Computed values

Q: What does HSE06 give for ordered Ba0.5Sr0.5TeO3 in R-3, rhombohedral?
A: The bulk modulus B0 is 46 GPa.

Q: What does HSE06 give for NbW3CN3 in Pmm2, orthorhombic?
A: The V/N is 10.2 Å³ per atom.